Calculated properties

WC predicts that a (110)-oriented slab of indium monotelluride (thickness ≈ 11 Å) has a WF of 4.48 eV.